First-principles data

An In atom (bonded to 5 O; 3.97 Å from the defect) at an O vacancy holding one H (charge -1; as H on metal; the missing O was bonded to 2 In and 2 Zn; nearest metals Zn at 2.1 Å, In at 2.2 Å, In at 2.3 Å, Zn at 2.3 Å and Ga at 3.4 Å) in reduced-density amorphous InGaZnO<sub>4</sub> (ρ = 5.24 g cm⁻³) was studied in r²SCAN (remark: not checked against measurements; a learned potential made the glass; it may ionize in a larger cell; metals trap two of the electrons, and in HSE06 such forms are almost never as stable as charge +1; without the cell's charged background, about 0.2 eV higher per unit of positive charge; with the core hole its sign may differ), where its initial-state In 1s binding energy relative to the average for indium in the defect-free film equals 0.21 eV and its change in the atom's initial-state In 1s binding energy on introducing the defect equals -0.14 eV. An In atom (bonded to 6 O; to 5 O without the defect; 2.70 Å from the defect) at interstitial H (charge -1; as H on metal; nearest metals Zn at 1.6 Å, Zn at 1.7 Å, In at 2.6 Å, In at 2.7 Å and In at 3.5 Å) in amorphous In-Ga-Zn oxide (In:Ga:Zn = 3:1:1) was studied in r²SCAN (remark: such values missed their lab check, which had only other elements; a learned potential made the glass; usually not the lowest form at this charge; includes a lasting rearrangement of the glass), where its ¹¹⁵In nuclear quadrupole coupling constant (C_Q) equals -266 MHz and its asymmetry η<sub>Q</sub> of the quadrupole coupling tensor equals 0.78. an isolated neutral H–Xe atom pair (lowest potential curve found, separated-atom asymptote set to zero) was studied in scalar-relativistic r2SCAN (remark: not checked against measurements), where its interatomic potential at 0.6 Å equals 86.15 eV, its interatomic potential at 0.7 Å equals 54.91 eV, its interatomic potential at 0.8 Å equals 35.46 eV, its interatomic potential at 0.9 Å equals 23.18 eV, its interatomic potential at 1 Å equals 15.47 eV and its interatomic potential at 1.1 Å equals 10.52 eV. Within HSE06 on r2SCAN geometries, an O atom (bonded to 1 In and 3 Zn; 3.05 Å from the defect) at an O vacancy holding one H (charge +1; as H on metal; the missing O was bonded to 1 In and 3 Zn; nearest metals Zn at 1.6 Å, Zn at 2.3 Å, In at 2.3 Å, Zn at 2.9 Å and Zn at 3.6 Å) in In-Zn-O in the amorphous phase (In:Zn at. ratio 1:2) (remark: such values missed their lab check; a learned potential made the glass; includes a lasting rearrangement of the glass) is found to have a ¹⁷O quadrupole coupling constant (C_Q) of -2.31 MHz. Within ωB97M-V//ωB97X-D3(BJ), the gas-phase dissociation GeH3(OiPr)⁻ → GeH3⁻ + OiPr (remark: not checked against measurements; the ion is at best metastable) is found to have an energy of dissociation at 0 K of 1.44 eV. SiH<sub>3</sub>Br(ads) → SiH<sub>3</sub>(ads) + Br(ads) on TiSi<sub>2</sub>(111) (C54 phase, Si termination, Si precoverage 17.6 nm⁻²) (periodic surface cell of 1.36 square nanometres) was studied in optB88-vdW//rev-vdW-DF2 (remark: the same calculation in rev-vdW-DF2 missed its lab check on clean surfaces' barriers; the surface itself rearranges; the layer rearranges into a lower form than its reference; the layer has a lower arrangement that the search missed; counts from the reactant's rearranged layer; the search may have missed a lower arrangement of the layer), where its transition-state energy relative to the adsorbed reactant equals 0.26 eV and its E<sub>a</sub>,rev (from separately adsorbed products) equals 2.08 eV. Within transition-state theory with Eckart tunneling on PW6B95-D3(BJ)//ωB97X-D3(BJ), the vapor-phase ligand metathesis of TaCl<sub>5</sub> with SiH<sub>2</sub>Cl<sub>2</sub> giving TaHCl<sub>4</sub> and SiHCl<sub>3</sub> (remark: not checked against measurements) is found to have a base-10 logarithm of the limiting high-pressure rate constant k<sub>∞</sub> in cm³ molecule⁻¹ s⁻¹ at 100 °C of -23.8, a base-10 logarithm of the limiting high-pressure rate constant k<sub>∞</sub> in cm³ molecule⁻¹ s⁻¹ at 200 °C of -21.9, a base-10 logarithm of the limiting high-pressure rate constant k<sub>∞</sub> in cm³ molecule⁻¹ s⁻¹ at 300 °C of -20.7 and a base-10 logarithm of the limiting high-pressure rate constant k<sub>∞</sub> in cm³ molecule⁻¹ s⁻¹ at 400 °C of -19.8. initially bare Cu(100), after adsorbing 11.8 Cl per nm² (1.01 nm² cell) was studied in r2SCAN+rVV10 (remark: a rebuilt layer, which a real surface needn't reach), where its Q<sub>Bader</sub> (mean) of added Cl bound to 4 Cu equals -0.52 e and its d(Cl-Cu), mean for added Cl bonded to 4 Cu equals 2.418 Å. An ordered monolayer of the thiol C12H23F3S (R-SH → RS* + H*, R = 12,12,12-trifluorododecyl, H* on a surface anion) on pristine (101) face of TiO<sub>2</sub> in the anatase structure (grafting density 2.58 molecules/nm², 1 per simulation cell) was studied in rev-vdW-DF2 (remark: this kind of calculation missed its lab check; such changes were mostly too negative; protons moved, so the layer isn't quite the equation's product), where its coating-induced vacuum level shift without band bending equals -0.65 eV. Within r2SCAN+rVV10, 1T-PtSe<sub>2</sub> monolayer, free-standing, with adjacent upper-face and lower-face Se vacancies at minimum separation and one In atom (initial adsorption site, periodic layer of 46 atoms per supercell) is found to have a highest occupied level relative to vacuum on the atom side of -5.28 eV and a lowest unoccupied molecular orbital (LUMO) energy with respect to the vacuum on the atom's side of the sheet of -4.75 eV. Within r2SCAN + T-matrix and Boltzmann transport, a substitutional Ta impurity at the Zn site in wurtzite ZnO (defects of charge +3 at 1×10²⁰ cm⁻³, 300 K, single-mode relaxation time approximation, no scattering by free electrons or holes) (remark: this method missed its lab check on dopants that give free carriers; the defect's scattering is probably a little low) is found to have a phonon frequency at 50% thermal conductivity accumulation of 2.2 THz and a MFP at the 50% point of the phonon thermal conductivity accumulation function of 31 nm. Within r2SCAN+rVV10//rev-vdW-DF2, Zn(C<sub>2</sub>H<sub>5</sub>)F adsorbed on the Ru(0001) surface (remark: the same calculation in rev-vdW-DF2 missed its lab check) is found to have an E<sub>ad</sub> (negative = bound) of -1.86 eV and an energy of formation from Zn(s), CH<sub>4</sub>(g), HF(g) and H<sub>2</sub>(g) of 0.23 eV.